Computed values

Crystal, Symmetry, Method, Result
C12H19Cl3N2O, No. 1, r2SCAN+rVV10, "electrons per atom (filled shells, C 2p) 2.8; band centre from the valence band top (filled shells, C 2p) -5.25 eV; electrons per atom (filled shells, H 1s) 0.6; band centre from the valence band top (filled shells, H 1s) -5.68 eV; electrons per atom (filled shells, O 2p) 4.8; band centre from the valence band top (filled shells, O 2p) -4.10 eV"
CaAgGa2Al, No. 119, DFT (r2SCAN), "electrons per atom (filled shells, Al 3p) 2.3; band centre from the Fermi level (filled shells, Al 3p) -3.39 eV"
ordered Mg0.5Hg0.5, No. 221, DFT (r2SCAN), "electrons per atom (filled shells, Hg 5d) 9.9; band centre from the Fermi level (filled shells, Hg 5d) -8.02 eV"
CrSnO2, No. 166, r2SCAN+U, "electrons per atom (filled shells, O 2p) 5.0; band centre from the Fermi level (filled shells, O 2p) -5.06 eV"
C12H16BrNO3, P-1, r2SCAN+rVV10, "electrons per atom (filled shells, N 2p) 3.5; band centre from the valence band top (filled shells, N 2p) -5.36 eV; electrons per atom (filled shells, Br 4p) 5.1; band centre from the valence band top (filled shells, Br 4p) -1.45 eV"
scheelite europium(III) vanadate, -, DFT (r2SCAN), "electrons per atom (filled shells, O 2p) 4.8; band centre from the valence band top (filled shells, O 2p) -2.28 eV"
C20H24CdCl2N8, No. 2, r2SCAN+rVV10, "electrons per atom (filled shells, Cd 4d) 10; band centre from the valence band top (filled shells, Cd 4d) -7.00 eV; electrons per atom (filled shells, C 2p) 2.8; band centre from the valence band top (filled shells, C 2p) -5.49 eV; electrons per atom (filled shells, N 2p) 3.9; band centre from the valence band top (filled shells, N 2p) -5.10 eV"
GeF4, I4/mmm, r2SCAN+rVV10, "electrons per atom (filled shells, Ge 4s) 0.5; band centre from the valence band top (filled shells, Ge 4s) -7.49 eV; electrons per atom (filled shells, Ge 4p) 0.7; band centre from the valence band top (filled shells, Ge 4p) -4.72 eV; electrons per atom (filled shells, F 2p) 5.6; band centre from the valence band top (filled shells, F 2p) -2.23 eV"
Yb2ScSbO6, P21/c, DFT (r2SCAN), "electrons per atom (filled shells, Sb 5s) 0.8; band centre from the Fermi level (filled shells, Sb 5s) -10.87 eV; electrons per atom (filled shells, Sb 5p) 1.1; band centre from the Fermi level (filled shells, Sb 5p) -8.46 eV; electrons per atom (filled shells, O 2p) 5.0; band centre from the Fermi level (filled shells, O 2p) -6.18 eV"
Ag3IrBr7, Cm, r2SCAN+rVV10, "electrons per atom (filled shells, Ag 4d) 9.8; band centre from the Fermi level (filled shells, Ag 4d) -2.75 eV; electrons per atom (filled shells, Ir 5d) 7.5; band centre from the Fermi level (filled shells, Ir 5d) -2.50 eV; electrons per atom (filled shells, Br 4p) 5.3; band centre from the Fermi level (filled shells, Br 4p) -2.88 eV"
SrCa(SO4)2, No. 164, DFT (r2SCAN), "electrons per atom (filled shells, S 3p) 1.2; band centre from the valence band top (filled shells, S 3p) -6.00 eV; electrons per atom (filled shells, O 2p) 5.0; band centre from the valence band top (filled shells, O 2p) -2.70 eV"
La3Pd4Al4, No. 217, DFT (r2SCAN), "electrons per atom (filled shells, Al 3p) 2.1; band centre from the Fermi level (filled shells, Al 3p) -2.79 eV"
Ni5Ga, No. 65, DFT (r2SCAN), "electrons per atom (filled shells, Ni 3d) 8.8; band centre from the Fermi level (filled shells, Ni 3d) -2.10 eV; electrons per atom (filled shells, Ga 4s) 1.3; band centre from the Fermi level (filled shells, Ga 4s) -7.75 eV; electrons per atom (filled shells, Ga 4p) 2.6; band centre from the Fermi level (filled shells, Ga 4p) -4.41 eV"
K2Th2S5, No. 64, r2SCAN+rVV10, "electrons per atom (filled shells, K 3p) 6.0; band centre from the valence band top (filled shells, K 3p) -13.04 eV; electrons per atom (filled shells, Th 6d) 2.2; electrons per atom (filled shells, Th 5f) 0.7; band centre from the valence band top (filled shells, Th 5f) -1.54 eV; electrons per atom (filled shells, S 3p) 4.7"
CdZn4Te4S, Imm2, r2SCAN+rVV10, "electrons per atom (filled shells, Te 5p) 5.1; band centre from the valence band top (filled shells, Te 5p) -2.40 eV; electrons per atom (filled shells, S 3p) 5.2; band centre from the valence band top (filled shells, S 3p) -3.23 eV"
Ba3EuIr2O9, No. 15, DFT (r2SCAN), "electrons per atom (filled shells, Ir 5d) 6.5; band centre from the Fermi level (filled shells, Ir 5d) -4.33 eV; electrons per atom (filled shells, O 2p) 4.9; band centre from the Fermi level (filled shells, O 2p) -3.58 eV"
C12H16N6O10, P-1, r2SCAN+rVV10, "electrons per atom (filled shells, C 2p) 2.4; band centre from the valence band top (filled shells, C 2p) -5.29 eV; electrons per atom (filled shells, H 1s) 0.5; band centre from the valence band top (filled shells, H 1s) -6.74 eV; electrons per atom (filled shells, O 2p) 4.7; band centre from the valence band top (filled shells, O 2p) -3.17 eV"
C8H14CuO12, No. 4, r2SCAN+rVV10, "electrons per atom (filled shells, O 2p) 4.7; band centre from the valence band top (filled shells, O 2p) -4.10 eV"
Ca2MgZn4Ga3, No. 115, DFT (r2SCAN), "electrons per atom (filled shells, Zn 3d) 10; band centre from the Fermi level (filled shells, Zn 3d) -7.46 eV; electrons per atom (filled shells, Ga 4s) 1.6; band centre from the Fermi level (filled shells, Ga 4s) -6.34 eV; electrons per atom (filled shells, Ga 4p) 3.5; band centre from the Fermi level (filled shells, Ga 4p) -2.35 eV"
ernstburkeite (C2H30MgO18S2), -, r2SCAN+rVV10, "electrons per atom (filled shells, H 1s) 0.4; band centre from the valence band top (filled shells, H 1s) -5.65 eV; electrons per atom (filled shells, C 2p) 3.5; band centre from the valence band top (filled shells, C 2p) -3.90 eV; electrons per atom (filled shells, O 2p) 5.0; band centre from the valence band top (filled shells, O 2p) -2.78 eV"
RbAlF4 (rubidium tetrafluoroaluminate), No. 59, DFT (r2SCAN), "electrons per atom (filled shells, Rb 4p) 6.0; band centre from the valence band top (filled shells, Rb 4p) -6.69 eV; electrons per atom (filled shells, Al 3p) 0.5; band centre from the valence band top (filled shells, Al 3p) -3.46 eV; electrons per atom (filled shells, F 2p) 5.7; band centre from the valence band top (filled shells, F 2p) -1.66 eV"
MnNi15Sb4, No. 123, DFT (r2SCAN), "electrons per atom (filled shells, Sb 5p) 3.6; band centre from the Fermi level (filled shells, Sb 5p) -5.51 eV"
Ag3RuCl8, No. 21, r2SCAN+rVV10, "electrons per atom (filled shells, Ag 4d) 9.7; band centre from the Fermi level (filled shells, Ag 4d) -2.68 eV; electrons per atom (filled shells, Ru 4d) 6.3; band centre from the Fermi level (filled shells, Ru 4d) -3.28 eV; electrons per atom (filled shells, Cl 3p) 5.4; band centre from the Fermi level (filled shells, Cl 3p) -3.10 eV"
K2InCl5·H2O, Pnma, DFT (r2SCAN), "electrons per atom (filled shells, K 3p) 6.0; band centre from the valence band top (filled shells, K 3p) -11.35 eV; electrons per atom (filled shells, In 5s) 0.8; band centre from the valence band top (filled shells, In 5s) -5.82 eV; electrons per atom (filled shells, In 5p) 0.8; band centre from the valence band top (filled shells, In 5p) -2.36 eV"
Ba2MnP2, Ibam, r2SCAN+rVV10, "electrons per atom (filled shells, Ba 5p) 6.0; band centre from the valence band top (filled shells, Ba 5p) -13.23 eV; electrons per atom (filled shells, Mn 3d) 5.5; band centre from the valence band top (filled shells, Mn 3d) -2.55 eV; electrons per atom (filled shells, P 3p) 4.8; band centre from the valence band top (filled shells, P 3p) -1.67 eV"
PmRhTeO6, No. 163, DFT (r2SCAN), "electrons per atom (filled shells, Te 5p) 1.2; band centre from the valence band top (filled shells, Te 5p) -6.66 eV; electrons per atom (filled shells, O 2p) 4.9; band centre from the valence band top (filled shells, O 2p) -3.84 eV"
LaEuAu2, No. 11, DFT (r2SCAN), "electrons per atom (filled shells, Eu 4f) 6.9; band centre from the Fermi level (filled shells, Eu 4f) -0.42 eV; electrons per atom (filled shells, Au 5d) 9.6; band centre from the Fermi level (filled shells, Au 5d) -4.96 eV"
Rb2NaRuF6, Fm-3m, DFT (r2SCAN), "electrons per atom (filled shells, Rb 4p) 6.0; band centre from the valence band top (filled shells, Rb 4p) -10.50 eV; electrons per atom (filled shells, Ru 4d) 6.1; band centre from the valence band top (filled shells, Ru 4d) -2.37 eV; electrons per atom (filled shells, F 2p) 5.7; band centre from the valence band top (filled shells, F 2p) -5.15 eV"
C7H20Cl3CoN4O5, No. 7, r2SCAN+rVV10, "electrons per atom (filled shells, N 2p) 3.9; band centre from the valence band top (filled shells, N 2p) -5.58 eV; electrons per atom (filled shells, H 1s) 0.6; band centre from the valence band top (filled shells, H 1s) -5.65 eV; electrons per atom (filled shells, Co 3d) 7.4; band centre from the valence band top (filled shells, Co 3d) -0.94 eV"
K2Sr3Mn2(P2O7)3, No. 4, r2SCAN+U, "electrons per atom (filled shells, K 3p) 6.0; band centre from the valence band top (filled shells, K 3p) -12.01 eV; electrons per atom (filled shells, Mn 3d) 5.2; band centre from the valence band top (filled shells, Mn 3d) -1.98 eV; electrons per atom (filled shells, P 3p) 1.1; band centre from the valence band top (filled shells, P 3p) -6.01 eV"
BiAlSe2, No. 166, r2SCAN+rVV10, "electrons per atom (filled shells, Bi 6s) 2.0; band centre from the Fermi level (filled shells, Bi 6s) -10.84 eV; electrons per atom (filled shells, Bi 6p) 2.8; band centre from the Fermi level (filled shells, Bi 6p) -2.78 eV; electrons per atom (filled shells, Al 3p) 1.8; electrons per atom (filled shells, Se 4p) 4.6"
Mn3P4, C2/m, DFT (r2SCAN), "electrons per atom (filled shells, Mn 3d) 5.8; band centre from the Fermi level (filled shells, Mn 3d) -2.75 eV; electrons per atom (filled shells, P 3p) 3.6; band centre from the Fermi level (filled shells, P 3p) -4.09 eV"